Calculated properties

[DFT (PBE)] (100)-oriented LiBGeO4 surface (space group I-4), 4.5 Å slab (remark: doubtful: it includes the strain energy of another functional's geometry): surface formation energy = 1.39 J m-2
[DFT (PBE)] ordered Ge0.75Si0.25 (space group R3m), point defect Al_Ge (next to 4 Ge), 1/48 substitution: computed occupied-unoccupied gap = 0.000 eV, computed largest eigenvalue gap in the neighborhood of the Fermi level = 0.209 eV
[PBEsol+D3(BJ)] GeSiO4 (space group P-421m): computed smallest direct gap = 2.585 eV
[PBE+D3(BJ)] zinc-blende aluminum phosphide (space group F-43m): mean high-frequency relative permittivity = 8.114, zero-frequency electronic refractive index (directional average) = 2.849, birefringence n∥ − n⊥ relative to the optic axis = 0.000 [experiment: electronic permittivity = 7.54, refractive index = 2.95 (at the band-gap energy)]
[DFT (PBEsol)] boron nitride (space group P-6m2), sheet, number of layers: 4 (remark: doubtful): IP = 5.95 eV
[DFT (PBEsol)] (010)-oriented zinc silicate surface (space group Pbam), 4.7 Å slab: computed smallest direct gap = 1.765 eV [experiment: bulk Zn2SiO4 (willemite, R-3): band gap = 5.4 eV]
[DFT (PBE)] (10-10)-oriented cobalt aluminide surface (space group R-3m), 3.9 Å slab: electronic density of states near the Fermi level (within about 0.2 eV) = 1.028 states/eV per atom, spin polarisation near the Fermi level = -48.02 %, maximum atom-resolved spin moment = 1.385 Bohr magnetons
[HSE06@PBE] Al4N3F3 (space group C2), (100) surface, 4.1 Å film: computed smallest direct gap = 1.738 eV